Computed values

Crystal & Case & Theory & Remark & net Bader charge of the hafnium atom in the ground state [e] & Bader charge on core-ionised Hf, counting the hole's positive charge [e] & Number of electrons gained by the adsorbate on core-hole formation from Bader analysis, which overestimates the charge transfer \\
\hline
monoclinic HfO$_{2}$(001) hydroxylated to 7.6 bridged OH groups/nm² & Hf atom (in Cl2Hf; bonded to 2 Cl, and to 3 O of the surface) of the adsorbed product of the step O-H* + O-HfCl3* → (O)2HfCl2* + HCl (earlier: HfCl4 binds at O-H and loses Cl as HCl), coverage 0.95 per nm² & r²SCAN on r²SCAN+rVV10 geometries & the product may have lower forms & 2.47 & 2.57 & 0.55 \\